Computed values

Crystal	Case	Theory	Remark	Result
reaction Ir(MeCp)(chd)* → Ir(cyclo[C(CH2)CHCHCHCH])(chd)* + H* on Ir(100)	chd: 1,3-cyclohexadiene	rev-vdW-DF2	this method missed its lab check; an adsorbate's ring lies on the surface, and has nearly left its metal	activation barrier from the adsorbed reactant 0.78 eV
ferroelectric orthorhombic hafnium oxide	Sc dopant on a Hf site (Sc(Hf)), charge +1, spin 1, about C1 symmetry, nucleus: O with 2 Hf at 2.03 to 2.13 Å and 1 Sc at 2.13 Å, 2.65 Å from the atom with the most spin	PBEsol on HSE06 geometries	a lower, rearranged state exists; the electron may be partly the host's own	isotropic ¹⁷O hyperfine coupling a -4.69 MHz; axial ¹⁷O hyperfine coupling b (A∥ = a + 2b) -7.22 MHz; quadrupole coupling eQVzz/h of ¹⁷O -0.85 MHz; net spin on the atom (in its Voronoi cell) 0.131 electrons
Si22C22O33H66 supercell representing low-k OSG (SiCOH) with one terminal methyl per Si	reaction Si-CH3 + CH3OH → Si-OCH3 + CH4 of one molecule with one Si-CH3 bond, at one 1.84 Å bond picked for a low transition state, with the attacked Si bonded to 3 O and 1 C, and the leaving C to 3 H and 1 Si at angles of 111°, 111° and 112° to the bond	PBE0-D3(BJ) on r2SCAN+rVV10 geometries	the same calculation in r2SCAN+rVV10 missed its lab check on reaction energies; the glass is a bond-switching model	reaction energy (from the free gas and the empty glass, with the by-product removed to the gas, negative if favourable) -1.08 eV
bare Ru(0001) surface	band of the symmetric C-H stretch of CH3 bonded to Pt (3 modes per cell) at the reacting site after the step Pt(MeCp)Me3 → C9H15Pt* + H* (Pt(MeCp)Me3 dissociates at a C-H bond of the ring's methyl), 1.0 nm² cell	rev-vdW-DF2	such values missed their lab check in r2SCAN+rVV10; the product may have lower forms	harmonic wavenumber (intensity-weighted mean) 2931 cm-1